Simulation summary

| Compound | Case | Functional | Remark | Result |
|---|---|---|---|---|
| aminated m-HfO2(001) with 3.8 bridging NH2/nm² and 3.8 bridging OH/nm² | O atom (in HO2; bonded to H and O; donating an H bond to O) of reacted O3 (split into HO2 (with H from the slab, on Hf) and H2NO (with NH2 from the slab, with no bond to the surface)), coverage 0.95 per nm² | r2SCAN ΔSCF on r2SCAN+rVV10 geometries | its lab check passed, but had no case like this; the surface is metastable, as it has a lower form; other products may be lower | initial-state component of the O 1s binding energy shift with respect to the substrate line 1.80 eV |
| SiO2/Si(001) | O atom (bonded to 2 Si at 1.63 to 1.64 Å with an angle of 149°; 1.6 Å from the defect's centre; 0.7 Å into the Si from the interface) at a Si dangling bond (backed by two Si and one O) (charge 0; spin moment 1 μB; 1.3 Å into the Si from the interface) in a stack | PBEsol ΔSCF on HSE06 geometries | atoms' shifts narrowly missed their lab check; one small model of the interface | O 1s chemical shift due to initial-state effects, relative to the same atom in the defect-free system 0.09 eV; final-state (screening) contribution to the O 1s binding energy shift relative to the same atom in the defect-free structure -0.18 eV |
| hydroxylated hexagonal La2O3(0001), with 10.0 OH per nm² | O atom (in AlClHO; bonded to H and Al; accepting an H bond from O) of the adsorbed product of the step O-AlCl2* + H2O → O-AlCl(OH)* + HCl (earlier: AlCl3 monomer binds at O-H and loses Cl as HCl), coverage 0.83 per nm² | r2SCAN ΔSCF on r2SCAN+rVV10 geometries | its lab check passed, but had no case like this; one of several forms of this termination; the surface is metastable, as it has a lower form; the substrate's O line converged slowly; the product may have lower forms | initial-state component of the O 1s binding energy shift with respect to the substrate line 1.18 eV |
| α-cristobalite SiO2(101) (Si-H density 4.9 nm⁻²) | O atom (in HO2; bonded to O, and to Si of the surface) of reacted O3 (split into OH (with H from the slab, on Si) and HO2 (with H from the slab, on Si)), coverage 0.61 per nm² | r2SCAN ΔSCF on r2SCAN+rVV10 geometries | its lab check passed, but had no case like this; other products may be lower | initial-state component of the O 1s binding energy shift with respect to the substrate line 0.99 eV |